| Crystal | Symmetry | Case | Method | Result |
|---|---|---|---|---|
| tetragonal LaYGa$_{2}$O$_{6}$ | P4/mmm | - | PET-OMat-S (machine-learned potential) | softest optical mode frequency at q = 0 (negative if unstable) -234.6 cm-1 |
| trigonal Ta$_{3}$Hf$_{3}$C$_{2}$N | P3 | - | SevenNet-l3i5 (machine-learned potential) | softest optical mode frequency at q = 0 (negative if unstable) 79.88 cm-1 |
| trigonal Sn$_{3}$C$_{3}$Si$_{2}$ | P3m1 | - | SevenNet-l3i5 (machine-learned potential) | softest optical mode frequency at q = 0 (negative if unstable) 17.13 cm-1 |
| Ga4TeSe3 | P3m1 | -1% biaxial strain in the (0001) plane | PBE+D3(BJ) | softest optical mode frequency at q = 0 (negative if unstable) 18.59 cm-1 |
| rock-salt PbTe | - | -2% [001] uniaxial strain | DFT-PBE | softest optical mode frequency at q = 0 (negative if unstable) 21.79 cm-1 |
| Pb2TeS | R-3m | +3% biaxial strain in the (0001) plane | PET-OMat-S (machine-learned potential) | softest optical mode frequency at q = 0 (negative if unstable) -47.31 cm-1 |
| monoclinic ordered Sn$_{1.5}$Ge$_{3.5}$C | Cm | - | PET-OMAD-S (machine-learned potential) | softest optical mode frequency at q = 0 (negative if unstable) 34.98 cm-1 |
| rhombohedral ordered Mg$_{0.5}$Zn$_{0.5}$O | R$\bar{3}$m | uniaxial ε_[0001] = +2%, ε$_{⊥}$ = 0 | DFT (r2SCAN) | softest optical mode frequency at q = 0 (negative if unstable) 103.4 cm-1; mean high-frequency relative permittivity 3.795; n$_{avg}$ (long-wavelength limit, mean over directions) 1.948; signed birefringence (n$_{ε}$ − n$_{ω}$) -0.018 |